HSE06-D3(BJ)//r2SCAN+rVV10 predicts that the etch step (*Si)SiF3 + Cl2(g) → *SiCl + SiClF3(g) (Cl2 breaking the last Si-Si back bond; once the site has reacted with 2 F2) on Si(100)-(2×1), with one F on each dimer atom (1.18 nm² cell) (remark: its k-points omit Γ, so the gap may be too wide) has a calculated band gap of the thin slab before the reaction step, including surface states of 2.08 eV, a HOMO level of the slab before the etch step (E_vac = 0) of -7.26 eV and a vacuum-aligned LUMO level of the starting slab of -5.17 eV.

DFT-r2SCAN gives Al substituting for Si at the (011) twin boundary in MnP-type NiSi (3.01 solute atoms per nm²) (remark: the solute's site lies off the boundary plane) a minimum Al-Ni distance of 2.38 Å, a minimum Al-Si distance of 2.64 Å, a Q_Bader of solute Al of 1.97 e and a segregation-induced normal expansion of the grain boundary, relative to the undecorated boundary of 0.04 Å.

r2SCAN+rVV10 gives the reaction HfCp2Cl2 → C10H9Cl2Hf* + H* (by C-H scission; HfCp2Cl2 = dichlorobis(cyclopentadienyl)hafnium) at a full inhibitor layer of acetic acid (bound by AcOH → C2H3O2* + ½ H2; 7.6 per nm²) on bare Ru(0001) slab (in-plane cell area 1.57 nm²) (remark: not checked against measurements; a surface atom is drawn up, over an unknown barrier; from a constrained structure, not a true saddle) an ETS relative to the separated reactants of 5.60 eV, an activation barrier relative to the adsorbed state of 6.07 eV and an increase in TS energy caused by the inhibitor, relative to the uninhibited surface, each at its best site of 7.70 eV.

DFT-r2SCAN predicts that a Ga atom (bonded to 4 O; 2.29 Å from the defect) at interstitial H (charge -1; as a hydroxyl; nearest metals Ga at 2.3 Å, Zn at 2.4 Å, Zn at 2.7 Å, Zn at 2.8 Å and In at 3.0 Å) in amorphous In-Ga-Zn oxide (In:Ga:Zn = 1:3:6) (remark: such values missed their lab check; a learned potential made the glass; metals trap two of the electrons, and in HSE06 such forms are almost never as stable as charge +1) has a ⁷¹Ga quadrupole coupling constant (C_Q) of -20.4 MHz and a quadrupole asymmetry parameter η of 0.32.